{"formula": "CaPd2SeO6", "sg": "P21/c", "xc": "DFT-r2SCAN", "magnetic moment per atom [Bohr magnetons per atom]": 0.00}